First-principles data

We ran DD-PBE0 on HSE06 geometries on a defect pair of Sc at the Hf position and Ta at the Hf position in monoclinic hafnium oxide (P2$_{1}$/c) (charge +1, spin 1/2, about C1 symmetry, nucleus: Ta with 7 O at 1.94 to 2.23 Å, part of the defect, 5.35 Å from the atom with the most spin) (remark: transition-metal guests' couplings missed their lab check; the PAW potential made test molecules' isotropic parts too large; the isotropic part lacks core polarization) and found that its A$_{iso}$(¹⁸¹Ta) is -0.28 MHz. When a defect pair of Ga at the Hf position and Ta at the Hf position in ordered Hf$_{0.5}$Zr$_{0.5}$O$_{2}$ (Pc) (polar orthorhombic phase, Hf and Zr in alternate (001) planes, charge +1, spin 1/2, about C1 symmetry, nucleus: Ta with 7 O at 1.92 to 2.27 Å, part of the defect, 4.22 Å from the atom with the most spin) is calculated with PBEsol on HSE06 geometries (remark: transition-metal guests' couplings missed their lab check; a lower, rearranged state exists; the PAW potential made test molecules' isotropic parts too large; the isotropic part lacks core polarization), the A$_{iso}$(¹⁸¹Ta) is 0.10 MHz.